amorphous indium zinc oxide (In:Zn = 1:1 in atomic ratio) with interstitial fluorine, at a site where it rests at charge -1 as a fluoride ion, with F bonded to Zn at 2.15 Å, In at 2.17 Å, Zn at 2.29 Å, Zn at 2.42 Å, Fermi level at the conduction band minimum, against ½F2 by HSE06 (relaxed in HSE06) (remark: a learned potential made the glass; not checked against measurements; one site in one model) => defect formation energy E^f[X^q] for q = -1 -2.70 eV
acac adsorbed on Ru/Si-terminated CsCl-type RuSi(110), acac: acetylacetonate by RPBE//rev-vdW-DF2 (remark: the same calculation in rev-vdW-DF2 missed its lab check) => formation energy w.r.t. CH4(g) + H2O(g) + H2(g) 6.76 eV